compound & system & method & remark & activation energy from the adsorbed state [eV] & apparent barrier (transition state vs. separated reactants) [eV] \\
\hline
methylated a-SiO$_{2}$ slab modeling SiOCH, bearing 2.8 Si-CH$_{3}$ groups and 1.4 OH groups per nm² & reaction iPrOH → OiPr* + H* (by O-H scission, opening one of the surface's Si-O bonds; iPrOH = isopropanol), surface cell area 1.45 nm² & rev-vdW-DF2//r2SCAN+rVV10 & r2SCAN+rVV10 missed its lab check on barriers; one patch of a glass that a learned potential made; the slab may have a lower form & 1.42 & 0.63 \\